Computed values

Compound; Symmetry; Theory; Enthalpy of formation [eV per atom]
C4 Nb1 Sc2 V1; Pmmn, no. 59; r2SCAN; -0.65
CsScHfO4; P-1; r2SCAN; -3.35